DFT results

Task: estimate the r²SCAN result for monoclinic InGa<sub>4</sub>AsN<sub>3</sub>Sb (Cm).
Answer: volume 16.9 Å³/atom